formula	space group	case	method	remark	result	expt.
monoclinic arsenic triselenide	-	silver on the arsenic site (Ag_As), Wyckoff position 4e, coordinated by 3 Se at 2.42 Å on average	DD-RSH-CAM	less sure for a partly filled d or f shell	transition level ε(2+/0) measured from the VBM 0.63 eV; transition level ε(2+/0) measured down from the CBM 1.53 eV; transition level ε(0/2-) measured from the VBM 1.35 eV; transition level ε(0/2-) measured down from the CBM 0.81 eV	-
reaction Mo(PF3)6* → Mo(PF3)5* + PF3* on Si-terminated tetragonal MoSi2(112) precovered with 1.8 PF3 per nm²	-	slab area 1.65 × 10⁻¹⁴ cm² per cell	RPBE//rev-vdW-DF2	the layer rearranges into a lower form than its reference; counts from the reactant's rearranged layer; the reactant is unbound in this method, so this means little	energy barrier for the surface reaction from the adsorbed initial state 1.58 eV	-
Ce-doped polar orthorhombic HfO2 (Pca2₁) with Ce on 6.25% of cation sites	-	lattice-matched to the polar phase's (001) plane under +1% biaxial strain, own minimum-energy orientation, cation disorder from a single Hf30Ce2O64 SQS	HSE06 on r²SCAN+rVV10 geometries	not checked against measurements	total energy difference with respect to the Pca2_1 ferroelectric film -3.0 meV per formula unit	-
InGaZnO4 (amorphous, low density, 5.24 g/cm³)	-	O atom (neighbours Ga at 1.81 Å (which has 4 O), In at 2.06 Å (5 O), In at 2.11 Å (6 O); 2.13 Å from the defect) at an O vacancy (charge +2; the missing O was bonded to 1 In, 1 Ga and 1 Zn; nearest metals Ga at 2.4 Å, In at 2.5 Å, Zn at 2.6 Å, Ga at 2.8 Å and Zn at 3.3 Å)	r²SCAN with half a core hole	such values missed their lab check; a learned potential made the glass	O K-edge absorption onset shift relative to the same atom without the defect 0.66 eV; O K-edge NEXAFS centroid shift referenced to the same atom without the defect 0.06 eV	-
monolayer MoTe2 with an adsorbed Bi_4 cluster	-	most favorable adsorption geometry found, cluster unreacted with the surface	rev-vdW-DF2	the same calculation in r2SCAN+rVV10 missed its lab check	Eb/n relative to isolated adatoms (positive = attractive) 1.94 eV; reaction energy for cluster(N) → cluster(N−1) + isolated adatom, all adsorbed 3.11 eV; average energy per atom needed to remove all atoms of the cluster from the surface to vacuum as free atoms 2.40 eV; E_2 + E_2 − EN (adsorbed clusters, N the total number of atoms) 2.81 eV	-
one Kr atom on free-standing monolayer h-BN with a triangular 16-atom hole (ten B and six N) whose 12 rim atoms are replaced by O	-	the relaxed defect's two sides differ, and one is called the upper	RPBE-D3(0) on r²SCAN+rVV10 geometries	r2SCAN+rVV10 missed its lab check on the few such cases measured	adsorption energy in the physisorption well on the upper side, negative if bound -0.101 eV	-
amorphous In-Ga-Zn oxide (In:Ga:Zn = 2:1:3)	-	Zn atom (bonded to 4 O; 3.66 Å from the defect) at an O vacancy holding one H (charge +1; as H on metal; the missing O was bonded to 3 In and 1 Zn; nearest metals In at 2.0 Å, Zn at 2.3 Å, In at 2.4 Å, In at 2.5 Å and Zn at 2.8 Å)	HSE06 on r²SCAN geometries	such values missed their lab check; a learned potential made the glass	⁶⁷Zn quadrupole coupling constant (C_Q) -18.5 MHz	-
α-quartz silica	P3_221, #154	pair made of hafnium on the silicon site and interstitial copper (Hf_Si–Cu_i), charge 0, spin 1/2, about C1 symmetry, nucleus: Cu with 2 O at 2.14 to 2.17 Å and 1 Hf at 2.61 Å, part of the defect and with the most spin	DFT-HSE06	not checked against measurements; this charge is never the stable one	copper-63 quadrupolar coupling constant 18.4 MHz; EFG asymmetry parameter η 0.79	-
reaction [Zr(OH)4(H2O)2] + C6H15NO3 ⇌ [Zr(C6H12NO3)(OH)(H2O)] + 4 H2O in aqueous solution	-	ligand, in any protonation state: triethanolamine	DLPNO-CCSD(T)/CBS//B3LYP-D4 plus ωB97M-V/SMD solvation with no outer waters	not checked against measurements, and ωB97M-V/SMD's mean absolute error on binding constants is 9.3 log units	log K at 25 °C 9.6	-
bare RuAl(110)	-	ordered monolayer of the alkyne C6H10 (R-C≡CH → RCC* + ½ H2, R = butyl), 3.99 molecules per nm², 1 per cell	BEEF-vdW on rev-vdW-DF2 geometries	this kind of calculation missed its lab check; r2SCAN+rVV10's magnetism here may be an artefact; such changes were mostly too negative	work function change upon coating -0.67 eV	-
niobium disilicide (NbSi2)	P6_222, #180	iridium diffusing by the vacancy mechanism, replacing silicon, with a silicon-site vacancy as its partner	PBEsol on r²SCAN geometries	not checked against measurements	solute–vacancy binding energy (positive = attractive) 0.63 eV	-
hexagonal La2O3	P-3m1	Hf on La's site next to Hf on La's site, charge 0, on the O site with 4 La at 2.37 to 2.45 Å, atom: O with 2 Hf at 2.10 to 2.13 Å and 2 La at 2.48 to 2.49 Å, 2.1 Å from the defect	r²SCAN ΔSCF	such values missed their lab check	ΔEB(O 1s) relative to the same site in the perfect lattice 0.40 eV; O 1s BE shift referenced to the mean over O sites in the pristine host 0.54 eV; initial-state contribution to the O 1s core-level shift relative to the same site in the perfect crystal 0.34 eV; screening contribution to the O 1s binding-energy shift with respect to the corresponding site in the pristine crystal 0.06 eV	-
excess chlorine atom in a-W64B20N16	-	mean across supercells	DFT-r2SCAN	not checked against measurements; a most stable site has a host atom moved to another place, and a lower one may have been missed; a learned potential made the glass	zero-point correction to the solution energy at the most stable site from Cl2 gas 0.03 eV	-
a single Mg adatom on Cu(110)	-	-	transition-state theory on PBEsol with r²SCAN+rVV10's prefactor	the same calculation in r2SCAN+rVV10 missed its lab check on barriers	jump rate per path in the next-easiest direction after the easiest at 25 °C 0.014 s⁻¹; jump rate per path in the next-easiest direction after the easiest at 100 °C 12 s⁻¹; jump rate per path in the next-easiest direction after the easiest at 250 °C 28000 s⁻¹; jump rate per path in the next-easiest direction after the easiest at 400 °C 2.1e+06 s⁻¹	-
amorphous InZnO_x (In/Zn = 2/1)	-	O atom (bonded to 2 In and 1 Zn; 3.74 Å from the defect) at an O vacancy (charge +2; the missing O was bonded to 1 In and 3 Zn; nearest metals Zn at 1.8 Å, Zn at 2.0 Å, In at 2.7 Å, Zn at 2.7 Å and In at 3.3 Å)	DFT-r2SCAN	not checked against measurements; a learned potential made the glass; without the cell's charged background, about 0.2 eV higher per unit of positive charge; with the core hole its sign may differ	initial-state chemical shift of the O 1s binding energy from its mean in the defect-free film 0.12 eV; initial-state chemical shift of the O 1s XPS binding energy from the same atom's defect-free value 0.28 eV	-
platinum (Pt)	Fm-3m, #225	(401) face, unreconstructed (100) vicinal	r²SCAN+rVV10 on rescaled PBEsol geometries	not checked against measurements	electron work function 5.6 eV	Pt (Fm-3m): work function = 5.32 eV (Richardson plot, thermionic emission)
ruthenium monosilicide (RuSi)	Pm-3m, #221	lithium diffusing by the vacancy mechanism, Ru sublattice, paired with V_Ru, rich limits at the elemental references or the onset of spontaneous vacancy formation, other compounds not considered	RPBE on r²SCAN geometries	the same calculation in r2SCAN missed its lab check; an upper bound; sensitive to the numerical settings; diffusion in real samples may be far faster	diffusion activation energy at the equilibrium vacancy concentration under Ru-rich conditions 4.46 eV; diffusion activation energy at the equilibrium vacancy concentration under Si-rich conditions 3.99 eV	-
O vacancy near the interface of amorphous HfO2 on monolayer MoS2	-	site in the amorphous HfO2 film, 6.1 Å off interface 2, CN = 3 (Hf)	HSE06+D3(BJ)	one site in one model; one charge is only metastable; not converged with the cell's size; a lower structure may be missing; this method missed its lab check	+2/+1 transition energy above the valence-band top of single-layer MoS2 3.63 eV; (+2/+1) CTL below the CBM of monolayer MoS2 -1.51 eV; trap energy ET − EV for the +2/+1 transition, with respect to the a-HfO2 valence band 4.50 eV; EC − Et (+2/+1, a-HfO2) 1.05 eV; +2/0 transition energy above the valence-band top of single-layer MoS2 3.35 eV; (+2/0) CTL below the CBM of monolayer MoS2 -1.23 eV	-
amorphous In-Ga-Zn oxide (In:Ga:Zn = 3:1:1)	-	In atom (bonded to 4 O and 1 H; to 5 O without the defect; 1.88 Å from the defect) at interstitial H (charge -1; as H on metal; nearest metals Ga at 1.8 Å, In at 1.9 Å, Zn at 3.0 Å, In at 3.4 Å and In at 3.4 Å)	DFT-r2SCAN	such values missed their lab check, which had only other elements; a learned potential made the glass; usually not the lowest form at this charge; the sign means little, as η is near 1	¹¹⁵In C_Q -211 MHz; EFG asymmetry parameter η 0.94	-
N on O's site near the interface of amorphous Al2O3 on amorphous InGa3Zn2O8	-	6.3 Å into the amorphous InGa3Zn2O8 from interface 1, at a site bonded to 1 Ga + 2 In + 1 Zn	DFT-HSE06	one site in one model; a metastable level; the glass itself may hold the carrier; includes a wider rearrangement of the stack; a lower state of another sort isn't counted; not converged with the cell's size; an unsure charge correction; this method missed its lab check; includes rebonding	ε_vert(+3→+4) − E_VBM(a-InGa3Zn2O8) 0.55 eV; reorganization energy in the final charge state, q = +3 → +4 1.60 eV; mass-weighted displacement ΔQ between charge states +4 and +3 21.0 amu^½ Å	-
isolated Zr atom on a suspended pristine 1T-HfSe2 monolayer	-	-	rev-vdW-DF2 on r²SCAN+rVV10 geometries	not checked against measurements; assumes that the spin changes freely	cross-layer diffusion barrier starting at the landing site 1.80 eV	-
silicon (111) surface terminated with one OH group per outermost atom	-	band of the O-H stretch of OH bonded to Si (3 modes per cell) at the reacting site after the step O-H* + SiMe3(NMe2) → O-SiMe3* + HNMe2, computational cell 1.2 nm² in area	rev-vdW-DF2	not checked against measurements; an idealized termination; the product may have lower forms	infrared intensity I⊥ (per cell, field perpendicular to the surface plane) 32 km/mol	-
Cl/Au(100) with 3.0 Cl atoms nm⁻² adsorbed on the originally clean surface	-	periodic surface cell, 1.34 nm² in area	r²SCAN+rVV10	-	initial mean Bader charge of surface Au later bonded to 1 added Cl -0.05 e; q_Au from Bader analysis, averaged over surface Au with 1 bonded added Cl, after modification 0.13 e; avg. Au-Au back bond length, surface before modification, intact bonds, surface Au with 1 added Cl 2.891 angstrom; avg. Au-Au back bond length, modified surface, intact bonds, surface Au with 1 added Cl 2.953 angstrom	-
bare TiN(100) surface	-	surface Ti atom (bonded to H and 5 N; 0.1 Å below the adsorbate-free surface's top heavy atom) beside intact adsorbed AlHMe2, at a coverage of 0.86/nm²	r²SCAN on r²SCAN+rVV10 geometries	-	ground-state Bader charge of Ti 1.80 e; Bader atomic charge q(Ti) in the core-hole final state, hole charge counted 1.43 e	-
antiferroelectric lead zirconate	-	arsenic on the oxygen site (As_O), on the 4e site with 2 Zr + 2 Pb neighbours at a mean 2.33 Å, in the growth that favours it most, with chemical potentials relative to the elements of -0.07 eV for As and -2.35 eV for O	r²SCAN with HSE06 band edges	an unsure finite-size correction; not checked against measurements	E_form at the VBM (q = +7) -8.03 eV	-
gaseous ScCl2(NEtMe)	-	name: dichloro(ethylmethylamido)scandium	G0W0@ωB97X-D3(BJ)//ωB97X-D3(BJ)	not checked against measurements	electron binding energy of occupied level 1, numbered downward from the highest with degenerate levels taken together 9.1 eV; electron binding energy of occupied level 2, numbered downward from the highest with degenerate levels taken together 11.2 eV; electron binding energy of occupied level 3, numbered downward from the highest with degenerate levels taken together 11.5 eV; electron binding energy of occupied level 4, numbered downward from the highest with degenerate levels taken together 11.6 eV; electron binding energy of occupied level 5, numbered downward from the highest with degenerate levels taken together 11.9 eV; electron binding energy of occupied level 6, numbered downward from the highest with degenerate levels taken together 12.0 eV	-
monoclinic HfO2	P21/c	S on O's site next to a vacancy of O, on the O site with 3 Hf neighbours at a mean 2.08 Å and the O site with 3 Hf neighbours at a mean 2.08 Å, net spin 1 μB at charge -1 and 0 μB at charge -2	DFT-r2SCAN	it has rearranged away from the named sites; one charge is never the lowest (negative U); such values missed their lab check	Franck–Condon shift dFC in charge state -1, from the geometry of charge state -2 0.68 eV; mean number of phonons emitted (Huang–Rhys factor) on relaxing in charge state -1 from the charge -2 geometry 24; ħω_eff, charge state q = -1, along the -1/-2 configuration coordinate 20 meV; Franck–Condon shift dFC in charge state -2, from the geometry of charge state -1 0.56 eV; mean number of phonons emitted (Huang–Rhys factor) on relaxing in charge state -2 from the charge -1 geometry 18; ħω_eff, charge state q = -2, along the -1/-2 configuration coordinate 19 meV	-
BaTiO3-based perovskite alloy with 4 Bi on the Ba sublattice and 4 Sc on the Ti sublattice per 8 formula units	-	one quasi-random structure, cell and atomic positions fully optimized	r²SCAN+rVV10	not checked against measurements	total energy relative to the perovskite end members (0.5 BaTiO3 + 0.5 BiScO3) 82.9 meV per formula unit	-
hydroxylated β-Ga2O3(010), with 5.8 terminal OH and 5.8 bridging OH per nm²	-	Ga atom (in C2H5Ga; bonded to C, and to 4 O of the surface) of the adsorbed product of the step O-H* + O-GaEt2* → (O)2GaEt* + C2H6 (earlier: GaEt3 binds at O-H and loses Et as C2H6), coverage 0.73 per nm²	HSE06 ΔSCF on r²SCAN+rVV10 geometries	not checked against measurements; the product may have lower forms	Ga 2p3/2 core-level shift (CLS) vs. gas-phase TEGa Ga bonded to 3 C -0.58 eV	-
O vacancy close to the GaN(0001)/Al2SiO5 interface	-	3.3 Å into a-Al2SiO5, interface 2 = N-face (000-1) GaN in contact with Al2SiO5, site bonded to 1 Al + 1 Si	DFT-r2SCAN	one site in one model; a metastable level in HSE06; a nearby site is lower; a lower state of another sort isn't counted; the same calculation in HSE06 missed its lab check	thermodynamic charge-state transition energy (+1/0) from the valence band top of GaN 1.34 eV	-
4H-silicon carbide	-	lanthanum on the carbon site (La_C), 4H, La on the C(h) site, relaxed off-center, q = +2, 1 unpaired electron, 1×10²⁰ cm⁻³, no free-carrier scattering	r²SCAN + T-matrix and Boltzmann transport	this method missed its lab check on dopants that give free carriers; the defect's scattering is probably a little low; leaves out scattering by the defect's spin or reorientation	average rate of phonon scattering by defects at 2 THz from bond-stiffness changes alone 0.44 ns⁻¹; average rate of phonon scattering by defects at 3 THz from bond-stiffness changes alone 2.6 ns⁻¹; average rate of phonon scattering by defects at 4 THz from bond-stiffness changes alone 11 ns⁻¹; average rate of phonon scattering by defects at 6 THz from bond-stiffness changes alone 170 ns⁻¹; average rate of phonon scattering by defects at 8 THz from bond-stiffness changes alone 230 ns⁻¹; average rate of phonon scattering by defects at 12 THz from bond-stiffness changes alone 180 ns⁻¹	-
Si0.5Ge0.5(100)-(2×1), with one H on each dimer atom	-	etch step (*Si)Ge(OH)3 + H2O(g) → *SiH + Ge(OH)4(g) (H2O breaking the last Ge-Si back bond; once the site has reacted with 2 H2O), at the Ge that starts bonded to O at 1.78, O at 1.79, O at 1.80 and Si at 2.39 Å, whose 2.39 Å bond breaks, 1.22 nm² cell	transition-state theory on RPBE//r²SCAN+rVV10	r2SCAN+rVV10 missed its lab check on barriers; a lower path may exist; one random arrangement of the alloy	log10 reaction rate (s⁻¹ per free site, from gas, 1 Torr, 25 °C) -25.9; log10 reaction rate (s⁻¹ per free site, from gas, 1 Torr, 250 °C) -14.0; log10 reaction rate (s⁻¹ per free site, from gas, 1 Torr, 600 °C) -7.6	-